Computed values

Within DFT (PBE), TaW2N3 (P-6m2) is found to have a near-Fermi-level density of states (DOS, window half-width ≈ 0.2 eV) of 0.430 states/eV per atom, a shear modulus (VRH average) of 174.9 GPa, a polycrystalline Young's modulus (Hill) of 451.7 GPa, a c11 of 628.7 GPa, a c12 of 174.2 GPa and a c13 of 240.6 GPa. Within DFT (PBE), rock-salt LaSe (Fm-3m) is found to have a near-Fermi-level density of states (DOS, window half-width ≈ 0.2 eV) of 0.642 states/eV per atom and an average electron speed at the Fermi level of 6.414 10⁵ m/s. Within r2SCAN meta-GGA, Nb2VCN2(110) (I4/mmm) (4.3 Å slab) is found to have a near-Fermi-level density of states (DOS, window half-width ≈ 0.2 eV) of 0.540 states/eV per atom. TiNbC2(110) (P4/mmm) (4.4 Å slab) was studied in r2SCAN meta-GGA, where its near-Fermi-level density of states (DOS, window half-width ≈ 0.2 eV) equals 0.340 states/eV per atom. Within r2SCAN meta-GGA, Ag2CuSn(010) (P2_1/m) (9.1 Å slab) is found to have a near-Fermi-level density of states (DOS, window half-width ≈ 0.2 eV) of 0.251 states/eV per atom. Ti2NbN3(100) (C2/m) (6.5 Å slab) was studied in DFT (PBEsol), where its near-Fermi-level density of states (DOS, window half-width ≈ 0.2 eV) equals 0.424 states/eV per atom. A freestanding sheet of SnSiS2Te2 (Pm) (N = 3 layers) was studied in r2SCAN+rVV10, where its near-Fermi-level density of states (DOS, window half-width ≈ 0.2 eV) equals 0.334 states/eV per atom. Within DFT (PBE), a sheet of NbSnS4 (P2/m) (2 layers) is found to have a near-Fermi-level density of states (DOS, window half-width ≈ 0.2 eV) of 0.420 states/eV per atom. Within DFT (PBEsol), OsO2 (P42/mnm) is found to have a near-Fermi-level density of states (DOS, window half-width ≈ 0.2 eV) of 0.482 states/eV per atom. Within PBE+D3(BJ), CdSnSbBi(11-20) (R3m) (7.0 Å slab) is found to have a near-Fermi-level density of states (DOS, window half-width ≈ 0.2 eV) of 0.525 states/eV per atom. orthorhombic molybdenum hemicarbide(001) (10.4 Å slab) was studied in DFT (PBE), where its near-Fermi-level density of states (DOS, window half-width ≈ 0.2 eV) equals 0.745 states/eV per atom. Within DFT (PBEsol), the (010) surface of Pt2GeSi (Pmc21) (18.1 Å film) is found to have a near-Fermi-level density of states (DOS, window half-width ≈ 0.2 eV) of 0.398 states/eV per atom. tetragonal rutile vanadium(IV) oxide(001) (7.0 Å slab) was studied in DFT (PBEsol), where its near-Fermi-level density of states (DOS, window half-width ≈ 0.2 eV) equals 0.472 states/eV per atom, its spin polarization near the Fermi level equals 81.21 % and its highest spin moment of any atom equals 0.916 Bohr magnetons. Within RPBE, rock-salt HfC (Fm-3m) is found to have a near-Fermi-level density of states (DOS, window half-width ≈ 0.2 eV) of 0.141 states/eV per atom. CuPt-type GaAs0.5Sb0.5 was studied in PBE+D3(BJ) (remark: doubtful), where its near-Fermi-level density of states (DOS, window half-width ≈ 0.2 eV) equals 0.030 states/eV per atom. hcp Li (P63/mmc) was studied in DFT (PBEsol), where its near-Fermi-level density of states (DOS, window half-width ≈ 0.2 eV) equals 0.488 states/eV per atom and its average electron speed at the Fermi level equals 7.876 10⁵ m/s. Within revPBE, BaFe2PAs(100) (I4mm) (7.8 Å slab) (remark: doubtful) is found to have a near-Fermi-level density of states (DOS, window half-width ≈ 0.2 eV) of 1.449 states/eV per atom. Within DFT (PBE), the (001) facet of ZrAs2 (zirconium diarsenide) (Pnma) (9.0 Å slab) (remark: doubtful) is found to have a near-Fermi-level density of states (DOS, window half-width ≈ 0.2 eV) of 0.098 states/eV per atom. Within DFT (PBE), ThCr2Si2-type SrCo2P2(101) (3.5 Å slab) (remark: doubtful) is found to have a near-Fermi-level density of states (DOS, window half-width ≈ 0.2 eV) of 0.659 states/eV per atom and a spin polarization near the Fermi level of -46.00 %. Within DFT-LDA, a thin film exposing the (001) face of TiSe (titanium(II) selenide) (~9 Å thick) is found to have a near-Fermi-level density of states (DOS, window half-width ≈ 0.2 eV) of 1.204 states/eV per atom. Within DFT (PBE), AlTaCSi(11-20) (R3m) (4.6 Å slab) is found to have a near-Fermi-level density of states (DOS, window half-width ≈ 0.2 eV) of 0.359 states/eV per atom. Pd2GeSi (Pmn21) was studied in DFT (PBE), where its near-Fermi-level density of states (DOS, window half-width ≈ 0.2 eV) equals 0.260 states/eV per atom. The (0001) surface of TaCo3 (R-3m) (4.1 Å film) was studied in DFT (PBEsol), where its near-Fermi-level density of states (DOS, window half-width ≈ 0.2 eV) equals 0.926 states/eV per atom, its spin polarization near the Fermi level equals -57.26 % and its highest spin moment of any atom equals 1.031 Bohr magnetons. Within vdW-DF-cx, C40 tantalum disilicide(0001) (11.0 Å slab) is found to have a near-Fermi-level density of states (DOS, window half-width ≈ 0.2 eV) of 0.733 states/eV per atom.